Simulation summary

free pair of neutral nickel atoms, lowest-energy state found, with respect to the isolated atoms
functional: scalar-relativistic r²SCAN
remark: not checked against measurements
two-body interaction energy at 0.6 Å separation: 625.0 eV
two-body interaction energy at 0.7 Å separation: 354.0 eV
two-body interaction energy at 0.8 Å separation: 211.8 eV
two-body interaction energy at 0.9 Å separation: 126.1 eV
two-body interaction energy at 1 Å separation: 74.62 eV
two-body interaction energy at 1.1 Å separation: 43.86 eV

isolated system of one neutral hydrogen atom and one neutral cobalt atom, lowest-energy state found, with respect to the isolated atoms
functional: scalar-relativistic r²SCAN
remark: not checked against measurements
two-body interaction energy at 0.05 Å separation: 5398.6 eV
two-body interaction energy at 0.07 Å separation: 3412.7 eV
two-body interaction energy at 0.1 Å separation: 2018.2 eV
two-body interaction energy at 0.125 Å separation: 1423.0 eV
two-body interaction energy at 0.15 Å separation: 1054.1 eV
two-body interaction energy at 0.2 Å separation: 628.2 eV

isolated system of one neutral nitrogen atom and one neutral platinum atom, lowest-energy state found, with respect to the isolated atoms
functional: scalar-relativistic ωB97M-V
remark: not checked against measurements
two-body interaction energy at 0.2 Å separation: 8553.5 eV
two-body interaction energy at 0.25 Å separation: 5272.0 eV
two-body interaction energy at 0.3 Å separation: 3435.2 eV
two-body interaction energy at 0.35 Å separation: 2302.8 eV
two-body interaction energy at 0.4 Å separation: 1594.9 eV
two-body interaction energy at 0.45 Å separation: 1139.5 eV

isolated system of one neutral aluminum atom and one neutral tantalum atom, lowest-energy state found, with respect to the isolated atoms
functional: scalar-relativistic LDA
remark: not checked against measurements
two-body interaction energy at 0.25 Å separation: 8956.4 eV
two-body interaction energy at 0.3 Å separation: 5675.9 eV
two-body interaction energy at 0.35 Å separation: 3780.9 eV
two-body interaction energy at 0.4 Å separation: 2625.3 eV
two-body interaction energy at 0.45 Å separation: 1873.8 eV
two-body interaction energy at 0.5 Å separation: 1356.8 eV

isolated system of one neutral beryllium atom and one neutral boron atom, lowest-energy state found, with respect to the isolated atoms
functional: scalar-relativistic ωB97M-V
remark: not checked against measurements
two-body interaction energy at 1.2 Å separation: 4.022 eV
two-body interaction energy at 1.3 Å separation: 1.978 eV
two-body interaction energy at 1.4 Å separation: 0.709 eV
two-body interaction energy at 1.5 Å separation: -0.009 eV

isolated system of one neutral sodium atom and one neutral iodine atom, lowest-energy state found, with respect to the isolated atoms
functional: scalar-relativistic MP2
remark: not checked against measurements
two-body interaction energy at 0.6 Å separation: 657.5 eV
two-body interaction energy at 0.7 Å separation: 410.2 eV
two-body interaction energy at 0.8 Å separation: 255.6 eV
two-body interaction energy at 0.9 Å separation: 158.6 eV
two-body interaction energy at 1 Å separation: 100.0 eV
two-body interaction energy at 1.1 Å separation: 64.88 eV

isolated system of one neutral silicon atom and one neutral sulfur atom, lowest-energy state found, with respect to the isolated atoms
functional: scalar-relativistic r²SCAN
remark: not checked against measurements
two-body interaction energy at 0.9 Å separation: 90.46 eV
two-body interaction energy at 1 Å separation: 60.69 eV
two-body interaction energy at 1.1 Å separation: 39.16 eV
two-body interaction energy at 1.2 Å separation: 23.33 eV
two-body interaction energy at 1.3 Å separation: 12.13 eV
two-body interaction energy at 1.4 Å separation: 4.574 eV

an isolated pair of neutral Si and Ga atoms, lowest electronic state found, relative to the separate atoms
functional: scalar-relativistic r²SCAN
remark: not checked against measurements
two-body interaction energy at 0.5 Å separation: 853.2 eV
two-body interaction energy at 0.6 Å separation: 496.3 eV
two-body interaction energy at 0.7 Å separation: 283.3 eV
two-body interaction energy at 0.8 Å separation: 165.3 eV
two-body interaction energy at 0.9 Å separation: 100.9 eV
two-body interaction energy at 1 Å separation: 64.39 eV